SnGeCSi$_{5}$ [#16] | r²SCAN-L | volume: 19 Å³/atom
Pb$_{5}$SSe$_{2}$Te$_{2}$ (100) [#44], 8.8 Å slab | DFT (LDA) | calculated smallest direct gap: 0.706 eV
TaPdNiTe$_{3}$, neutral antisite Pd on the Ni sublattice (PdNi) in a sheet, cell size N$_{atoms}$ = 36 | DFT (r2SCAN) (remark: doubtful) | density of states within about 0.4 eV of the Fermi level: 0.406 states/eV per atom
NiGe, (10$\bar{1}$0) thin film, ~10 Å thick, outermost Ni replaced by Pd | DFT (r2SCAN) | calculated band gap: 0.0 eV
Hf$_{2}$Ti$_{4}$In$_{2}$C [#139] | DFT (LDA) (remark: doubtful: it includes the strain energy of another functional's geometry) | formation energy: -0.4 eV/atom
Nb$_{2}$CoSi$_{2}$ (100) [#12], 8.4 Å slab | r²SCAN+rVV10 | surface energy: 2.9 J/m2
rock-salt SrS (110) [#225], 8.4 Å slab | DFT (r2SCAN) | surface energy: 0.9 J/m2
BaO$_{3}$ [#41] | hybrid DFT (HSE06) | calculated widest gap near the Fermi level: 4.300 eV | calculated gap between filled and empty levels: 4.300 eV